A surface Ir atom (bonded to 9 Ir, and to Cl and Mo of the adsorbate; 0.1 Å above the adsorbate-free surface's top heavy atom; one of 2 alike) beside intact adsorbed MoCl5 on bare Ir(111) surface (0.98 nm⁻² coverage) was studied in r2SCAN+rVV10 (remark: may be in another magnetic state), where its minimum Ir–Ir bond length equals 2.70 angstrom, its longest Ir–Ir bond equals 2.79 angstrom, its surface–adsorbate Ir–Cl bond length equals 2.39 angstrom and its surface–adsorbate Ir–Mo bond length equals 2.83 angstrom.